the gas-phase dissociative electron attachment e⁻ + NbCl4(NHtBu) → NbCl3(NHtBu) + Cl⁻
functional: B2GP-PLYP-D3(BJ)//ωB97X-D3(BJ)
remark: not checked against measurements
minimum energy thermochemically required for the reaction at 0 K: -0.45 eV